Calculated properties

compound	symmetry	functional	result
YCuAuIn	F-43m	DFT-r2SCAN	ε′(633 nm) -14; absorptive part ε<sub>2</sub> of the complex permittivity for 633 nm light 26
osmium(VIII) oxide	C2/c, No. 15	r²SCAN+rVV10	valence-band separation E<sub>v1</sub> − E<sub>v2</sub> 0.00 eV
SrNi4Sn6	I-42m	DFT-r2SCAN	reflectance (λ = 450 nm) 56 %; reflectance (λ = 550 nm) 55 %; reflectance (λ = 633 nm) 55 %; reflectance (λ = 650 nm) 55 %
As<sub>2</sub>CrO<sub>7</sub>Rb	P-1, No. 2	r²SCAN+U	electric field gradient V<sub>zz</sub> at Cr 1.34 ×10²¹ V/m²; asymmetry parameter of the electric field gradient at Cr 0.24; magnitude of C<sub>Q</sub>(Cr) 4.85 MHz; highest-frequency Cr NQR line 2.45 MHz